compound, symmetry, case, observed, functional, remark, result
Li2CdSiTe2Se2, C2, -, -, r2SCAN, -, volume 27.0 Å³ per atom
KZnAsO4, C2, -, -, HSE06, -, calculated band gap 5.14 eV
ordered ScTa₀.₅Nb₀.₅Ge, -, "(001) film, t ≈ 15 Å, outermost Sc atoms replaced with Zr", -, HSE06, -, work function 2.75 eV
Y2Sc2O, P4/mmm, "In substituting for Sc (12-fold site), 1 in 12", -, MS1, -, density of states within about 0.4 eV of the Fermi level 0.956 states/eV per atom
Ag2CuSbS4, I-42m, "Te substituting for S, 1 in 16", -, PBEsol, -, substitution energy 0.53 eV
ZnSe (zinc selenide), "P4₂/mnm, tetragonal", "(101) face, t_film = 10.4 Å", bulk ZnSe (F-43m): band gap 2.69 eV (direct), HSE06, -, calculated smallest direct gap 2.949 eV
Pd₉ZnBi₂, "P4/mmm, tetragonal", -, -, r2SCAN+SOC, -, density of states within about 0.4 eV of the Fermi level 0.490 states/eV per atom
α-lanthanum metaborate, -, "In dopant on a B site (InB) (3-fold site), substitution level 1/12", -, PET-OMAD-S (machine-learned potential), -, substitution energy 3.56 eV
Ti3Rh2Pt2, C2/m, "Zn substituting for Pt, 1 in 8", -, PBEsol, -, density of states within about 0.4 eV of the Fermi level 0.866 states/eV per atom
Cs2RbFeF6, Fm-3m, "(110) surface, 6.5 Å film", -, LDA, -, largest spin moment on one atom 4.266 μB
LaNiSnSi, "Cmcm, orthorhombic", "(001) face, t_film = 4.3 Å", -, SOGGA, -, density of states within about 0.2 eV of the Fermi level 1.135 states/eV per atom
Ta₉Ni₂S₆, "P6̄2m, hexagonal", "Se dopant on a S site (SeS) (4-fold site), with 16.7% selenium", -, r2SCAN, -, lattice constant a 10.15 Å; lattice constant c 3.396 Å; mean distance from the doped site to its 4 nearest neighbours 2.582 Å; change in volume per atom 0.752 %
La₂YLuO₄Te₂, "Amm2, orthorhombic", -, -, r2SCAN, -, calculated band gap 1.93 eV
Al₂GaPAs₂, "Imm2, orthorhombic", "(010) face, t_film = 5.9 Å", -, HSE06@PBE, -, calculated smallest direct gap 1.369 eV
Pb6S5, C2/m, "(110) surface, 11.8 Å film", -, HSE06, doubtful: it includes the strain energy of another functional's geometry, surface energy 0.23 J/m²
CoIn₅, "I4/mcm, tetragonal", "(100) face, t_film = 3.5 Å", -, SevenNet-0 (machine-learned potential), -, surface energy 0.56 J/m²